Computed values

hexagonal WNbS₄ (P6̄m2), rhenium on the niobium site, 1 out of 4
functional: rev-vdW-DF2
mean density of states in a window of roughly ±0.4 eV centred on EF: 0.200 states/eV per atom